DFT results

(110) MoCuO4 surface (Cmcm, orthorhombic), 4.8 Å thick film; PET-OMat-S (machine-learned potential); surface energy: 0.16 J/m2
Al8CuCoRu6 (P4/mmm, tetragonal), neutral ruthenium vacancy (V_Ru) (site 1 of 4), simulation box of 32 atoms; GGA-PBEsol; density of states within about 0.4 eV of the Fermi level: 0.603 states/eV per atom
monazite-type LaAsO4, silicon at the arsenic position (Si_As), 1 out of 4; GGA-PBEsol; calculated widest gap near the Fermi level: 4.134 eV; calculated gap between filled and empty levels: 0.117 eV
Cs5Br3I2 (C2/m), neutral Br vacancy (5-fold site), 30-atom cell; GGA-PBEsol (remark: doubtful: the moment doesn't fit the electron count, so bands are partly filled on this k-mesh); net spin moment of the cell: 0.750 μB; largest spin moment on one atom: 0.023 μB
YZn4Ga2 (Cmmm), (110) surface, 11.6 Å film; r2SCAN-L; density of states within about 0.2 eV of the Fermi level: 0.360 states/eV per atom
(100) Ga2Ni2Ca surface (P4/nmm, tetragonal), 4.1 Å thick film; r²SCAN; mean distance to the nearest neighbour: 2.441 Å; distance between the film's outermost nuclei: 2.948 Å; shortest distance between two atoms: 2.356 Å
ZnCu2AuY4 (R-3m, rhombohedral), cadmium at the gold position (Cd_Au), 1 out of 4; r2SCAN+SOC (remark: doubtful: it includes the strain energy of another functional's geometry); substitution energy: 1.37 eV
Pd6Ti2HfZr3 (Cmmm, orthorhombic); optB88-vdW; volume: 17.7 Å³/atom
ZnRh2Ba (R-3m, rhombohedral), silver at the rhodium position (Ag_Rh), x_Ag = 12.5%; r2SCAN+SOC; density of states within about 0.4 eV of the Fermi level: 0.540 states/eV per atom
(110) AlZn2La3 surface (P4/mmm, tetragonal), 7.8 Å thick film; HSE06 (remark: doubtful: it includes the strain energy of another functional's geometry); surface energy: 0.84 J/m2
Bi2EuO4Br (P4/mmm, tetragonal), calcium at the europium position (Ca_Eu), 1 out of 4; GGA-PBEsol; substitution energy: 1.58 eV
Ca2Mg5As3N2 (I4/mmm), Sn substituting for As (12-fold site), 1 in 12; HSE12s; density of states within about 0.4 eV of the Fermi level: 0.202 states/eV per atom